Computed values

CH3SnNO (space group Pnma) by r2SCAN+rVV10 -> heat of formation -0.15 eV/atom